First-principles data

compound  symmetry  functional  result  measured
cubic Co3ZnC  Pm-3m  PBEsol  formation energy per atom -0.05 eV atom⁻¹  -
rutile tungsten dioxide  P42/mnm  PBEsol  lattice parameter a 4.965 Å; lattice parameter c 2.679 Å; volumetric mass density 10.86 g/cc; average nearest-neighbor distance 1.969 Å; minimum first-shell distance around O 1.969 Å; longest center-to-vertex distance in the O coordination polyhedron 2.042 Å  WO2 (P21/c): density 10.8 g/cm³